DFT results

When CHCHCHCHCCH* → CHCCHCHCCH* + H* on W(110) is calculated with RPBE//rev-vdW-DF2 (remark: not checked against measurements), the reaction energy with each species adsorbed separately is -1.23 eV.

We ran rev-vdW-DF2 on the reaction Al(EtCp)Cl* → AlCl* + (EtCp)* on Al-terminated Ni2Al3(10-11) (remark: this method puts whole depositions too far uphill) and found that its reaction energy with each species adsorbed separately is -0.68 eV.

When the conversion of adsorbed OCHCH2CO and adsorbed oxygen into adsorbed OCCH2CO and adsorbed OH on Ir(100) is calculated with rev-vdW-DF2 (remark: not checked against measurements), the reaction energy with each species adsorbed separately is -0.55 eV.

We ran optB88-vdW//rev-vdW-DF2 on the reaction CH2N* → HCN* + H* on Si-terminated Mo3Si(110) precovered with 11.8 N per nm² (1.35 nm² cell) (remark: not checked against measurements; the surface itself rearranges; the layer rearranges into a higher form than its reference, and a lower one may exist; the layer has a lower arrangement that the search missed; may include a further rebuilding of the surface) and found that its reaction energy with each species adsorbed separately is -0.10 eV.

We ran RPBE//rev-vdW-DF2 on the reaction CH2CHNCCH2* → CH2CNCCH2* + H* on Co/Si-terminated CoSi2(110) (remark: not checked against measurements; the surface itself rearranges) and found that its reaction energy with each species adsorbed separately is 0.26 eV.

We ran RPBE//rev-vdW-DF2 on the decomposition of chemisorbed or physisorbed RuF4 to surface-bound RuF3 and F on Al/Ru-terminated RuAl(110) (remark: this method puts whole depositions too far uphill) and found that its reaction energy with each species adsorbed separately is -0.73 eV.

We ran HSE06-D3(BJ)//r2SCAN+rVV10 on the reaction Ge2H6(g) → GeH3* + GeH3* (dissociative adsorption; GeH3 goes to the Ge atom and GeH3 to the Ga atom) at the two atoms of one dimer (bare Ge and bare Ga) on otherwise hydrogen-covered germanium (001)-(2×1) surface (surface cell area 2.56 nm²) (remark: not checked against measurements; its electronic state is in doubt) and found that its overall reaction energy, from the separated reactants to the product is -1.30 eV.

We ran RPBE//rev-vdW-DF2 on the reaction Ni(tmeda)Cl2* → NiCl2* + tmeda* on Al-terminated NiAl(100) (tmeda: tetramethylethylenediamine) (remark: this method puts whole depositions too far uphill; may be bound too weakly, as this method favours another spin) and found that its reaction energy with each species adsorbed separately is -0.03 eV.

We ran r2SCAN+rVV10//rev-vdW-DF2 on *NH3 → *NH2 + *H on CH2CHCH2*-precovered Mo(321), 2.7 CH2CHCH2* nm⁻² (1.11 nm² surface supercell) (remark: not checked against measurements) and found that its reaction energy with each species adsorbed separately is -1.40 eV.

When the reaction S-S + H2 → S-H + H-S of one molecule with one S-S bond in a-GeS2 (at one 2.05 Å bond picked for a low transition state and as typical, with the attacked S bonded to 1 S and 1 Ge, and the leaving S to 1 S and 1 Ge at an angle of 100° to the bond) is calculated with r2SCAN on r2SCAN+rVV10 geometries (remark: the same calculation in r2SCAN+rVV10 missed its lab check on reaction energies; a learned potential made the glass; includes a lasting rearrangement of the glass), the reaction energy relative to the gas-phase molecule and the pristine glass (negative = exothermic) is -0.38 eV.

When the reaction CH3N(CH2)CH3* → CH3N(CH2)CH2* + H* on Al/Cu-terminated θ-CuAl2(101) is calculated with rev-vdW-DF2 (remark: not checked against measurements), the reaction energy with each species adsorbed separately is 0.46 eV.

We ran RPBE//rev-vdW-DF2 on the reaction Zr(Cp)* → Zr(cyclo[CCHCHCHCH])* + H* on Al-terminated D023-ZrAl3(110) (remark: this method puts whole depositions too far uphill) and found that its reaction energy with each species adsorbed separately is 0.76 eV.

We ran PBE0-D3(BJ) on r2SCAN+rVV10 geometries on the reaction Si-N + CH3OH → Si-OCH3 + H-N of one molecule with one Si-N bond in amorphous SiOCN with 11% H (modelled as Si40O40N18C10H14) (lowest found in a search over such bonds) (remark: the same calculation in r2SCAN+rVV10 missed its lab check on reaction energies; the glass is a bond-switching model) and found that its reaction energy relative to the gas-phase molecule and the pristine glass (negative = exothermic) is -1.39 eV.

When RhO* dissociation to Rh* and O* on the Rh(100) surface is calculated with optB88-vdW//rev-vdW-DF2 (remark: this method puts whole depositions too far uphill), the reaction energy with each species adsorbed separately is -0.14 eV.

We ran RPBE//rev-vdW-DF2 on the reaction cyclo[C(CH3)N(CH3)SiHN(CH3)]* → SiHN(C(CH3)(NCH3))(CH3)* on Ni/Si-terminated NiSi(010) (axes b < a < c) (remark: not checked against measurements) and found that its reaction energy with each species adsorbed separately is -0.14 eV.

We ran r2SCAN+rVV10 on the reaction In-O + NH3 → In-NH2 + H-O of one molecule with one In-O bond in a-In2O3 (one 2.21 Å bond, chosen for its low-lying saddle point, between the attacked In (bonded to 5 O) and the leaving O (bonded to 4 In, at 86°, 94° and 146° to the bond)) (remark: this method missed its lab check on reaction energies; a learned potential made the glass; other bonds change too; the search is unsure in glasses with a metal; counted from a lower form of the glass) and found that its reaction energy relative to the gas-phase molecule and the pristine glass (negative = exothermic) is 0.55 eV.

We ran r2SCAN+rVV10 on the ligand transfer F* + B(NMe2)3 → NMe2* + BF(NMe2)2, which hands NMe2 to a top Zn atom (originally bonded to 4 F and 1 O) on fluorinated wurtzite ZnO(10-10) with 11.9 F/nm² (surface unit cell of 1.34 nm²) (remark: not checked against measurements; other bonds change too; the product has a lower form; the surface is metastable, as it has a lower form) and found that its energy of the separated products relative to the separated reactants is 0.08 eV and its energy of the desorbed gaseous product relative to its adsorbed state is 1.21 eV.

We ran RPBE//rev-vdW-DF2 on the dissociation of adsorbed HfNBr into adsorbed HfBr and N on Hf/N-terminated HfN(100) (remark: this method puts whole depositions too far uphill) and found that its reaction energy with each species adsorbed separately is 2.85 eV.

We ran r2SCAN+rVV10 on the reaction O-SiH2(NEt2)* + N2H4 → O-SiH2(NHNH2)* + HNEt2 (co-reactant's ligand exchange; following O-H* + SiH2(NEt2)2 → O-SiH2(NEt2)* + HNEt2; the grafted Si is bonded to one O of the surface) on α-cristobalite SiO2(101) with 4.9 single silanols per nm² (1.63 nm² cell) (remark: not checked against measurements; the by-product is still bonded) and found that its relative energy of the adsorbed product state before desorption (separated reactants = 0) is -0.22 eV and its energy change on desorption of the product molecule (adsorbed → gas) is 0.31 eV.

When the reaction AlH(hfac)* → Al(hfac)* + H* on Al/Cu-terminated η2-CuAl(001) (axes b < c < a) (hfac: hexafluoroacetylacetonate) is calculated with rev-vdW-DF2 (remark: this method puts whole depositions too far uphill), the reaction energy with each species adsorbed separately is 0.57 eV.

When the reaction HCOOH* → CHOH* + O* on Ru(10-15) precovered with 0.6 cymene per nm² (1.69 nm² cell, cymene: p-cymene) is calculated with rev-vdW-DF2 (remark: not checked against measurements; an adsorbed state may be short-lived; the search may have missed a lower arrangement of the layer), the reaction energy with each species adsorbed separately is -0.58 eV.

When the etch step *OH + *OH → *O + H2O(g) (H2O forming from OH and a neighbouring OH; once the site has reacted with 2 HF) on bare rutile GeO2(110) (1.07 nm² cell) is calculated with HSE06-D3(BJ)//r2SCAN+rVV10 (remark: not checked against measurements; sensitive to the slab's thickness; the initial surface may have a lower form), the reaction energy to separated products is 3.23 eV and the reaction energy with the products still on the surface, before desorption is 1.39 eV.

We ran HSE06-D3(BJ)//r2SCAN+rVV10 on the etch step (*Si)2(*SiCl)SiCl + F(g) → (*Si)2SiClF + *SiCl• (F• breaking the Si-Si dimer bond) on silicon (100)-(2×1) with a single chlorine on each dimer atom (surface unit cell of 1.18 nm²) (remark: not checked against measurements) and found that its reaction energy ΔEr from the isolated reactants to the product is -3.56 eV.

We ran r2SCAN+rVV10 on the reaction Si-O + H2 → Si-H + H-O of one molecule with one Si-O bond in amorphous SiOₓ with x = 1.5 (modelled as Si44O66) (at one 1.63 Å bond picked as typical, with the attacked Si bonded to 3 O and 1 Si, and the leaving O to 2 Si at an angle of 146° to the bond) (remark: this method missed its lab check on reaction energies; the glass is a bond-switching model) and found that its reaction energy relative to the gas-phase molecule and the pristine glass (negative = exothermic) is 1.66 eV.

We ran HSE06-D3(BJ)//r2SCAN+rVV10 on the ligand transfer F* + AlCl2(CH3) → Cl* + AlFCl(CH3), which hands Cl to a top Al atom (originally bonded to 3 O and 3 F) on fluorinated α-Al2O3(0001) with 15.3 F/nm² (surface unit cell of 1.37 nm²) (remark: not checked against measurements; a surface atom is also pulled from its site) and found that its reaction energy with products still adsorbed, relative to the separated reactants is 0.72 eV.

When the ligand transfer O* + CCl4 → O-CCl3* + Cl*, which hands Cl to a top Y atom (originally bonded to 5 O) on clean bixbyite Y2O3(111) (surface unit cell of 1.94 nm²) is calculated with r2SCAN+rVV10 (remark: not checked against measurements; the ligand ends on another atom), the reaction energy ΔEr from the isolated reactants to the product is -4.30 eV.

When the reaction Te-O + H2O → Te-OH + H-O of one molecule with one Te-O bond in amorphous TeO2 (mean over 3 typical bonds) is calculated with rev-vdW-DF2 on r2SCAN+rVV10 geometries (remark: the same calculation in r2SCAN+rVV10 missed its lab check on reaction energies; a learned potential made the glass; many such bonds gave no path; at some sites the attacked bond doesn't fully break), the reaction energy relative to the gas-phase molecule and the pristine glass (negative = exothermic) is 0.27 eV.

We ran ωB97M-V//r2SCAN+rVV10 on the reaction Mg (adatom) + Ga (top layer) → Mg (top layer) + Ga (adatom) (an adatom's exchange into the top layer) on clean GaP(110) (1.25 nm² cell) (remark: not checked against measurements) and found that its energy of reaction is 0.08 eV.

When CHOH* → COH* + H* on Si-terminated HfSi(210) (b < c < a) is calculated with rev-vdW-DF2 (remark: not checked against measurements), the reaction energy with each species adsorbed separately is 0.45 eV.

When the etch step H(g) → H (on the site's neighbour Si), with the surface's Ge-Si parted (the first reaction of H• near the Si-Si back bond of (*GeF)(*Si)2SiF) on F-covered Si0.5Ge0.5(100) surface (2×1, 1 F on each dimer atom) (near the site: one Si that starts bonded to Si at 2.35, Ge at 2.40, Ge at 2.40 and Ge at 2.40 Å, 1.22 nm² cell) is calculated with rev-vdW-DF2//r2SCAN+rVV10 (remark: not checked against measurements; one random arrangement of the alloy), the energy of the product state with respect to the non-interacting reactants is -1.40 eV.

When the reaction Si-O + HCl → Si-Cl + H-O of one molecule with one Si-O bond in borophosphosilicate glass with three B and two P to 14 Si (modelled as Si28B6P4O75) (at one 1.6 Å bond picked for a low product, with the attacked Si bonded to 4 O, and the leaving O to 1 B and 1 Si at an angle of 140° to the bond) is calculated with r2SCAN on r2SCAN+rVV10 geometries (remark: the same calculation in r2SCAN+rVV10 missed its lab check on reaction energies; the glass is a bond-switching model), the reaction energy relative to the gas-phase molecule and the pristine glass (negative = exothermic) is -0.01 eV.

We ran rev-vdW-DF2 on Pt(CO)2(ads) → Pt(CO)(ads) + CO(ads) on Pt(111) (remark: this method puts whole depositions too far uphill) and found that its reaction energy with each species adsorbed separately is -0.20 eV.